Q: What does DFT (r2SCAN) give for Mn$_4$Fe$_2$GeSi [P-4m2] (remark: doubtful)?
A: The V/N is 11.8 A^3/atom.